First-principles data

LAK on r²SCAN geometries predicts that an In atom (with a share of the trapped electrons; neighbours O at 2.07, 2.10 and 2.36 Å; nearest metal In at 2.93 Å; 1.79 Å from the defect) at an O vacancy holding one H (charge -1; as H on metal; the missing O was bonded to 2 In and 1 Zn; nearest metals In at 1.8 Å, In at 1.8 Å, Zn at 2.0 Å, Ga at 3.0 Å and Ga at 3.4 Å) in amorphous InGaZnO4 (cooled at 3 K/ps) (remark: such values missed their lab check, which had only other elements; a learned potential made the glass; metals trap two of the electrons, and in HSE06 such forms are almost never as stable as charge +1) has a C_Q (e²qQ/h) of ¹¹⁵In of 390 MHz and an asymmetry parameter of the nuclear quadrupole interaction of 0.76.